Within r²SCAN, GeSiB<sub>39</sub>As<sub>39</sub> (011) [Pmm2, No. 25] (remark: may be polar) is found to have a surface energy of 1.96 J/m².